The band of the antisymmetric C-H stretch of CH3 bonded to N (the lower in wavenumber of 2 such; 7 modes per cell) at the reacting site before the step O-Mo(NMe2)3* → O-MoH(NMe2)2* + MeN=CH2 (earlier: Mo(NMe2)4 binds at O-H and loses NMe2 as HNMe2) on (101) surface of α-cristobalite SiO2 with 4.9 Q³ silanols/nm² (1.6 nm² cell) was studied in r²SCAN+rVV10 (remark: not checked against measurements), where its infrared intensity (per cell, field normal to the surface) equals 160 km/mol.
Within r²SCAN+rVV10, the band of the scissor of AsH2 bonded to Si (one mode per cell) at the reacting site after the step AsH3(g) → AsH2* + H* (at the two atoms of one dimer (bare Si and bare Sn)) on Si(001)-2×1 surface without adsorbates (2.4 nm² cell) (remark: not checked against measurements; the product may have lower forms) is found to have an infrared intensity (per cell, field normal to the surface) of 0.3 km/mol.
The band of the C-H stretch of CH3 bonded to Si (the lower in wavenumber of 2 such; one mode per cell) at the reacting site after the step SiMe3Cl → SiMe3* + Cl* on bare (0001) surface of α-Al2O3 (1.4 nm² cell) was studied in PBEsol (remark: not checked against measurements; other bonds also changed, which the equation doesn't show; the product may have lower forms; rough, from few k-points), where its infrared intensity (per cell, summed over both in-plane directions) equals 74 km/mol.